First-principles data

Q: What does PBE+D3(BJ) give for a (010)-oriented CdMgO4Zn2 surface (Cm, No. 8) (film 6.7 angstroms in thickness)?
A: The IP is 5.76 eV.

Task: estimate the DFT-PBE result for VSiC2 (P3m1) (remark: doubtful: the average over energy may be far from the value at the Fermi level itself, and can even change the other way).
Answer: density of states N(E) averaged over approximately EF ± 0.4 eV 0.436 states/eV per atom